1. In2Ga2SSe3 in P3m1, lead substituting for indium (site 1 of 2), 25% Pb substitution: PW91 computed HOMO-LUMO energy gap ΔEHL 0.000 eV
2. In5AlP6 in P-4m2, neutral indium-on-phosphorus antisite (site 3 of 3), 24-atom supercell: PBEsol computed HOMO-LUMO energy gap ΔEHL 0.000 eV